Crystal; Case; Theory; Remark; Binding energy (positive if they attract) (C_O(+6) + Y_Hf(-1) → C_O–Y_Hf(+5)) [eV]
m-hafnium(IV) oxide; C replacing O complexed with Y replacing Hf; r2SCAN; "C_O–Y_Hf(+5) has rearranged away from the named sites; C_O–Y_Hf(+5) may not be converged; the host may rearrange around C_O(+6); C_O(+6) may not be converged"; 1.50